CaYAgCu (F-43m), neutral Ca vacancy, 32-atom cell, from the pure elements | GGA-PBEsol | formation energy E_f: 2.2 eV
trigonal Zr2Ti3NbN6 (#156), neutral niobium antisite on the titanium site (site 3 of 3), 48-atom cell, μi = μi(pure element) | MACE-MPA-0 (machine-learned potential) | formation energy E_f: 1.4 eV
tetragonal CoNi2CuAl4 (#99), neutral cobalt antisite on the nickel site (site 1 of 2), 32-atom cell, μi = μi(pure element) | PET-OMat-S (machine-learned potential) | formation energy E_f: 0.2 eV
monoclinic SnGe9Si2 (#8), neutral germanium-site vacancy (site 5 of 9), 36-atom cell, μi = μi(pure element) | HSE06 hybrid DFT (remark: doubtful: it includes the strain energy of another functional's geometry) | formation energy E_f: 3.3 eV
trigonal Zn6S3Se2Te (#156), neutral sulfur-site vacancy (site 2 of 3), 36-atom cell, μi = μi(pure element) | MACE-MPA-0 (machine-learned potential) | formation energy E_f: 3.6 eV
hexagonal TiNbMo2N4 (#187), neutral niobium-site vacancy, 32-atom cell, μi = μi(pure element) | HSE06 hybrid DFT (remark: doubtful: it includes the strain energy of another functional's geometry) | formation energy E_f: 4.6 eV
monoclinic Ba3Sc2Bi4 (#12), neutral scandium antisite on the bismuth site (3-fold site), 27-atom cell, μi = μi(pure element) | SevenNet-0 (machine-learned potential) | formation energy E_f: 2.7 eV
Ni2CuAl2 (R3m), neutral Ni-on-Cu antisite, 35-atom cell, from the pure elements | SevenNet-0 (machine-learned potential) | formation energy E_f: -0.3 eV
tetragonal Y2Pt4Al3Ge (#115), neutral aluminum antisite on the platinum site (site 2 of 3), 30-atom cell, μi = μi(pure element) | r²SCAN+SOC | formation energy E_f: 1.4 eV
orthorhombic TaPt (#51), neutral platinum-site vacancy (site 1 of 2), Ta-rich limit, 24-atom supercell | r2SCAN meta-GGA | formation energy E_f: 2.2 eV
monoclinic Mg2HgZnTe4 (#6), neutral tellurium-site vacancy (next to 1 Hg and 3 Mg), 32-atom cell, μi = μi(pure element) | r2SCAN meta-GGA | formation energy E_f: 2.2 eV
tetragonal Nb4NiAs (#124), neutral arsenic antisite on the nickel site, 24-atom cell, μi = μi(pure element) | GGA-PBEsol | formation energy E_f: -1.2 eV